Simulation summary

Ti₄Ge₃ (#220) was studied in DFT (PBEsol), where its shear elastic modulus equals 80 GPa and its Young's modulus E equals 202 GPa.
Rb₂Te₃ (#36) was studied in r2SCAN+rVV10, where its shear elastic modulus equals 10 GPa and its Young's modulus E equals 24 GPa.
sodium niobate (#9) was studied in DFT (r2SCAN), where its shear elastic modulus equals 20 GPa and its Young's modulus E equals 53 GPa.
Within DFT (r2SCAN), Hf4Ti10N15 (P4/n) is found to have a shear elastic modulus of 173 GPa and a Young's modulus E of 423 GPa.
Lu₇TlGe₄O₂₀ (#2) was studied in DFT (r2SCAN), where its shear elastic modulus equals 46 GPa and its Young's modulus E equals 120 GPa.
Within r2SCAN+rVV10, Ga₇Se₁₀ (#155) is found to have a shear elastic modulus of 21 GPa and a Young's modulus E of 52 GPa.
Within DFT (r2SCAN), Al₂CdCsP₃ (#40) is found to have a shear elastic modulus of 29 GPa and a Young's modulus E of 75 GPa.
Co₅Fe₆Si (#44) was studied in DFT (r2SCAN), where its shear elastic modulus equals 122 GPa and its Young's modulus E equals 307 GPa.
Al₄W (#8) was studied in DFT (r2SCAN), where its shear elastic modulus equals 84 GPa and its Young's modulus E equals 207 GPa.
ZnLi₆O₄ (#63) was studied in DFT (r2SCAN), where its shear elastic modulus equals 58 GPa and its Young's modulus E equals 143 GPa.
Ti₃CN (#151) was studied in DFT (r2SCAN), where its shear elastic modulus equals 132 GPa and its Young's modulus E equals 324 GPa.
Within DFT (r2SCAN), ZrRb₂Te₃O₁₂ (#166) is found to have a shear elastic modulus of 83 GPa and a Young's modulus E of 201 GPa.
Within DFT (r2SCAN), LaGdSiO5 (P21/c) is found to have a shear elastic modulus of 58 GPa and a Young's modulus E of 153 GPa.
Within DFT (r2SCAN), Ga₅V₄O₁₆(PO₄)·H₂O (#1) is found to have a shear elastic modulus of 13 GPa and a Young's modulus E of 29 GPa.
Within DFT (r2SCAN), Sn₂Na₄Si₃O₁₂ (#167) is found to have a shear elastic modulus of 67 GPa and a Young's modulus E of 169 GPa.
WFe₅Sr₉O₂₁ (#8) was studied in r2SCAN+U, where its shear elastic modulus equals 75 GPa and its Young's modulus E equals 190 GPa.
Al₇ZnOs₅ (#107) was studied in DFT (r2SCAN), where its shear elastic modulus equals 127 GPa and its Young's modulus E equals 318 GPa.
Within DFT (r2SCAN), ordered Hf₂.₅Zr₀.₅S₄ (#6) is found to have a shear elastic modulus of 70 GPa and a Young's modulus E of 172 GPa.
Within DFT (r2SCAN), Pd₂Ni₇ (#71) is found to have a shear elastic modulus of 89 GPa and a Young's modulus E of 231 GPa.
rutile molybdenum dioxide (#136) was studied in r2SCAN+U, where its shear elastic modulus equals 99 GPa and its Young's modulus E equals 263 GPa.
Within r2SCAN+rVV10, Cs2LiMgAsTe (P21/m) is found to have a shear elastic modulus of 13 GPa and a Young's modulus E of 33 GPa.
Within DFT (PBEsol), Pb₂Zr₃C₂ (#166) is found to have a shear elastic modulus of 70 GPa and a Young's modulus E of 174 GPa.
Within DFT (r2SCAN), Tl4Ru6O19 (R3) is found to have a shear elastic modulus of 31 GPa and a Young's modulus E of 80 GPa.
PdRb₂TeO₅ (#63) was studied in DFT (r2SCAN), where its shear elastic modulus equals 29 GPa and its Young's modulus E equals 78 GPa.